Simulation summary

With PBEsol, we obtain for Y₂C in R-3m an elastic-constant Debye temperature T_D of 284.6 K.
Calculations on AuPbBi in F-43m with MACE-MPA-0 (machine-learned potential) yield an elastic-constant Debye temperature T_D of 99.77 K.
With PBEsol, we obtain for ordered Sn₀.₂Si₀.₈C in P3m1 an elastic-constant Debye temperature T_D of 871.1 K and a harmonic average of the effective mass of holes over crystal directions of 0.598 m₀.
Calculations on MnPd₂Li in Fm-3m with PBEsol yield an elastic-constant Debye temperature T_D of 339.9 K.
Calculations on Ba₂SrS₃ in P-3m1 with PBEsol+D3(BJ) yield an elastic-constant Debye temperature T_D of 287.2 K.
Calculations on BaPbHgO₂Cl₂ in Cm with r²SCAN yield an elastic-constant Debye temperature T_D of 174.3 K.
With r²SCAN, we obtain for Ca2MgSbBi in Cmc21 an elastic-constant Debye temperature T_D of 229.8 K.
Calculations on TaMnIrNi in Pmmm with r²SCAN (remark: doubtful) yield an elastic-constant Debye temperature T_D of 364.1 K.
With r²SCAN, we obtain for PdCu₂Ag in P4/mmm an elastic-constant Debye temperature T_D of 292.3 K.
Calculations on BaNiPb2 in Cmcm with PBEsol yield an elastic-constant Debye temperature T_D of 175.0 K.
Calculations on Ir₂NiSn in P4/mmm with LDA yield an elastic-constant Debye temperature T_D of 360.4 K.
With r²SCAN, we obtain for TiVCr in Imma (in the unit cell of TiTaCr) an elastic-constant Debye temperature T_D of 362.2 K.
With r²SCAN, we obtain for AsNi₂GaO₆ in R3 (in the unit cell of SbNi₂GaO₆) an elastic-constant Debye temperature T_D of 446.6 K.
With PBEsol, we obtain for InAsS₃Se in P1 an elastic-constant Debye temperature T_D of 180.8 K.
With r²SCAN, we obtain for Ag₄Au₅Pd in P2/m an elastic-constant Debye temperature T_D of 184.0 K.
Calculations on LaIrH₆ in R-3m with r²SCAN yield an elastic-constant Debye temperature T_D of 389.6 K.
Calculations on Sc2Ru3Co in R-3m with LDA yield an elastic-constant Debye temperature T_D of 376.1 K.
Calculations on AlPd₂Cu in P4/mmm with HSE06 yield an elastic-constant Debye temperature T_D of 366.7 K.
With r²SCAN, we obtain for NbAl6 in C2/m an elastic-constant Debye temperature T_D of 438.6 K.
With PBEsol, we obtain for Fe₇Ga in I4/mmm an elastic-constant Debye temperature T_D of 463.2 K.
Calculations on In₂LaPt in Cmcm with PBEsol yield an elastic-constant Debye temperature T_D of 210.3 K.
With r²SCAN, we obtain for L21 VCo₂Ga an elastic-constant Debye temperature T_D of 522.2 K.
Calculations on IrSb in P63/mmc with PBEsol yield an elastic-constant Debye temperature T_D of 274.6 K.
Calculations on In4Al2Sb3As3 in P-4m2 with r²SCAN yield an elastic-constant Debye temperature T_D of 252.3 K.